Calculated properties

With r²SCAN, we obtain for rhombohedral CaSc3Pd4 (space group #166) a bare conduction-electron plasma energy Ep of 5.37 eV, a smallest principal Drude plasma energy ħω_p of 4.98 eV, a lowest-energy plasmon of 10.65 eV, a quasi-static Q_LSPR (−ε1/ε2) at 633 nm of 0.81, a solar absorptance of an opaque sample of 36 % and a luminous transmittance T_lum for a 10 nm thin film of 49 %.